Computed values

Q: What does ωB97M-V//ωB97X-D3(BJ) give for the unimolecular decomposition Ni(CO)2⁻ → CO + Ni(CO)⁻ in vacuum (remark: not checked against measurements; the double hybrid and the other functionals disagree)?
A: The reaction energy for dissociation at 0 K is 1.78 eV.

Task: estimate the ωB97M-V//ωB97X-D3(BJ) result for the Cr⁺ + F dissociation channel of isolated CrF⁺ (remark: not checked against measurements).
Answer: reaction energy for dissociation at 0 K 3.75 eV

Q: What does ωB97M-V//ωB97X-D3(BJ) give for the gas-phase dissociation GaH2(SiMe3)⁻ → GaH2⁻ + SiMe3 (remark: not checked against measurements)?
A: The reaction energy for dissociation at 0 K is 2.32 eV.

Q: What does ωB97M-V//ωB97X-D3(BJ) give for the gas-phase dissociation MoCpBr2⁺ → MoBr2 + Cp⁺ (remark: not checked against measurements)?
A: The reaction energy for dissociation at 0 K is 4.83 eV.

Task: estimate the ωB97M-V//ωB97X-D3(BJ) result for the gas-phase dissociation BF3(NHMe2)⁺ (in loosely held pieces) → BF3⁺ + HNMe2 (remark: not checked against measurements; unsure, as CCSD(T) disagrees).
Answer: reaction energy for dissociation at 0 K 7.24 eV

Task: estimate the ωB97M-V//ωB97X-D3(BJ) result for anion dissociation (Si(SiH3)Cl3⁻ → Si(SiH3)Cl2⁻ + Cl, gas phase) (remark: not checked against measurements).
Answer: reaction energy for dissociation at 0 K 2.68 eV

Q: What does ωB97M-V//ωB97X-D3(BJ) give for the gas-phase dissociation CH2SiH3⁺ (rearranged) → SiH3 + CH2⁺ (parent molecule: silylmethyl radical) (remark: not checked against measurements)?
A: The reaction energy for dissociation at 0 K is 7.64 eV.

Q: What does ωB97M-V//ωB97X-D3(BJ) give for GeH3⁺ formation via neutral loss of NiPr2 from GeH3(NiPr2)⁺ in the gas phase (remark: not checked against measurements)?
A: The reaction energy for dissociation at 0 K is 3.47 eV.

Q: What does ωB97M-V//ωB97X-D3(BJ) give for the gas-phase dissociation GaMe2⁺ → GaMe⁺ + CH3 (remark: not checked against measurements)?
A: The reaction energy for dissociation at 0 K is 3.30 eV.

Task: estimate the ωB97M-V//ωB97X-D3(BJ) result for gas-phase elimination of atomic chlorine from SiCl3Br⁺ yielding SiCl2Br⁺ (remark: not checked against measurements).
Answer: reaction energy for dissociation at 0 K 1.56 eV

Task: estimate the ωB97M-V//ωB97X-D3(BJ) result for the gas-phase dissociation GeMeBr3⁻ → GeBr3⁻ + CH3 (remark: not checked against measurements).
Answer: reaction energy for dissociation at 0 K 0.91 eV

Q: What does ωB97M-V//ωB97X-D3(BJ) give for the gas-phase dissociation TaCl2(NMe2)⁻ → TaCl2⁻ + NMe2 (remark: not checked against measurements; a ground state's spin is unsure)?
A: The reaction energy for dissociation at 0 K is 3.23 eV.

Q: What does ωB97M-V//ωB97X-D3(BJ) give for the gas-phase dissociation TiMe4⁻ → TiMe3⁻ + CH3 (remark: not checked against measurements; a ground state's spin is unsure)?
A: The reaction energy for dissociation at 0 K is 2.90 eV.

Q: What does ωB97M-V//ωB97X-D3(BJ) give for gas-phase elimination of atomic fluorine from AsF2Br⁺ yielding AsFBr⁺ (remark: not checked against measurements)?
A: The reaction energy for dissociation at 0 K is 2.29 eV.

Q: What does ωB97M-V//ωB97X-D3(BJ) give for the gas-phase dissociation SnHEt2⁺ → SnEt2⁺ + H (remark: not checked against measurements)?
A: The reaction energy for dissociation at 0 K is 2.87 eV.

Task: estimate the ωB97M-V//ωB97X-D3(BJ) result for the gas-phase dissociation Sn(tBu)(NMe2)3⁻ → Sn(tBu)(NMe2)2 + NMe2⁻ (remark: not checked against measurements).
Answer: reaction energy for dissociation at 0 K 2.12 eV